| formula | case | theory | energy of the HOMO with the atoms 0.6 Å apart [eV] | energy of the HOMO with the atoms 0.7 Å apart [eV] | energy of the HOMO with the atoms 0.8 Å apart [eV] | energy of the HOMO with the atoms 0.9 Å apart [eV] | energy of the HOMO with the atoms 1 Å apart [eV] | energy of the HOMO with the atoms 1.1 Å apart [eV] |
|---|---|---|---|---|---|---|---|---|
| Na–Hf pair (neutral atoms, isolated) | minimum-energy electronic state among those found | scalar-relativistic r²SCAN | -2.96 | -3.68 | -4.45 | -3.47 | -2.78 | -2.36 |